First-principles data

monoclinic HfO2 [#14], nearest-neighbor Ca_{Hf}–C_{O} pair, defect charge 0, spin quantum number 1, O lattice site coordinated to 3 Hf, ⟨d⟩ = 2.08 Å, point symmetry approx. C1 by r2SCAN on HSE06 geometries (remark: such values missed their lab check; not corrected for spin contamination) -> zero-field splitting D (spin-spin part only) 17999 MHz, size of the zero-field splitting E (spin-spin part only) 163 MHz